DFT results

Crystal; Symmetry; System; Method; Remark; Result
amorphous In-Ga-Zn-O (In:Ga:Zn = 1:2:1); -; "O atom (bonded to 1 In and 2 Ga; 3.05 Å from the defect) at an O vacancy (charge +2; the missing O was bonded to 2 In and 1 Ga; nearest metals Ga at 2.4 Å, In at 2.4 Å, In at 2.4 Å, Zn at 3.0 Å and In at 3.6 Å)"; DFT-r2SCAN; "not checked against measurements; a learned potential made the glass; without the cell's charged background, about 0.2 eV higher per unit of positive charge; with the core hole its sign may differ"; "initial-state O 1s core-level binding energy shift relative to the O average in the defect-free film 0.04 eV; initial-state O 1s core-level binding energy shift relative to the same atom in the defect-free structure 0.25 eV"
amorphous Ga-Zn oxide (Ga:Zn = 5:1); -; "Ga atom (bonded to 6 O; 3.69 Å from the defect) at interstitial H (charge -1; as a hydroxyl; nearest metals Ga at 2.4 Å, Ga at 2.5 Å, Ga at 2.6 Å, Ga at 3.1 Å and Ga at 3.2 Å)"; HSE06 on r²SCAN geometries; "such values missed their lab check; a learned potential made the glass; metals trap two of the electrons; includes a lasting rearrangement of the glass"; ⁷¹Ga quadrupole coupling C_Q (eQV_zz/h) 20.2 MHz
aqueous reaction H5FO9Si6 (SMILES F[Si]12O[SiH]3O[SiH]4O[SiH](O3)O[SiH](O[SiH](O4)O1)O2) + H3PO4 → H8FO13PSi6 (SMILES O=P(O)(O)O[Si]1(F)O[SiH]2O[SiH]3O[SiH](O)O[SiH](O3)O[SiH](O2)O1); -; 1 M undissociated species in pure water, implicit solvent only; LC-ωPBE-D3(BJ)/SMD//B3LYP-D4; checked against only a few measurements; free energy of reaction ΔG_r (T = 25 °C) 24.2 kJ mol⁻¹
wurtzite aluminium nitride; -; hafnium at the aluminum position next to oxygen at the nitrogen position (Hf_Al–O_N), charge +1, spin 1/2, about C1 symmetry, nucleus: Al with 4 N at 1.88 to 1.90 Å, 5.32 Å from the atom with the most spin; DFT-HSE06; -; "aluminum-27 nuclear quadrupole coupling eQV_zz/h 1.75 MHz; asymmetry of the EFG tensor 0.11; spin density integrated over the atom's Voronoi cell 0.010 electrons; s-orbital spin population in the atom's PAW sphere 0.003 electrons; p contribution to the site's PAW-sphere spin magnetisation 0.003 electrons; d-orbital spin population in the atom's PAW sphere 0.001 electrons"
InGaZnO4 (amorphous); -; "Ga atom (bonded to 5 O; to 4 O without the defect; 3.21 Å from the defect) at an O vacancy with one H 2.6 Å away (charge -1; as H on metal; the missing O was bonded to 1 In, 1 Ga and 1 Zn; the metals nearest to the vacant site are In at 1.5 Å, Ga at 1.6 Å, Ga at 2.6 Å, Ga at 3.5 Å and Ga at 3.6 Å)"; DFT-r2SCAN; "such values missed their lab check; a learned potential made the glass; the structure isn't a minimum in HSE06; metals trap two of the electrons, and in HSE06 such forms are almost never as stable as charge +1"; "⁷¹Ga quadrupole coupling C_Q (eQV_zz/h) 12.7 MHz; asymmetry η_Q of the quadrupole coupling tensor 0.42"
GaAlSb2; P-4m2; interstitial Mg, an ordered alloy; DD-RSH-CAM; "a lower state may be missing; the guest may have taken a host atom's site; spin-orbit coupling matters here, and is left out; this method missed its lab check"; "(2+/0) thermodynamic transition level above the valence band edge 0.52 eV; (2+/0) thermodynamic transition level below the conduction band edge 0.64 eV"
MFM capacitor at 0 V (ferroelectric: tetragonal P4mm PbZr0.5Ti0.5O3 (001), both electrodes: V (001)); -; 17 cation planes thick, ending in (Zr,Ti)O2, ordered alloy, bcc V strained to fit the film, abrupt single-domain model; LDA on r²SCAN+rVV10 geometries; "the same calculation in HSE06 missed its lab check; the electrode is strained by up to 5.3%; carriers spilled into the film in r2SCAN+rVV10, so barriers and fields reflect a pinned band edge, not the interface; electrons in the film probably pin an interface's barrier"; "electron Schottky barrier height with polarization pointing away from the interface 0.04 eV; electron Schottky barrier height with polarization pointing toward the interface -0.19 eV; p-type SBH (polarization away from the interface) 2.29 eV; hole barrier Φ_h at the interface with positive bound polarization charge 2.52 eV"
single H substituting for one O in amorphous In–Sn oxide of composition In:Sn = 1:1; -; E_F = E_C, with ½O2 and ½H2 as reference states; DFT-r2SCAN; "a learned potential made the glass; not checked against measurements; some of its traps are shallow in r2SCAN, and may ionise in a larger cell; at some sites another trap is over 1 eV lower"; standard deviation of the formation energy over sites, charge state -1 0.82 eV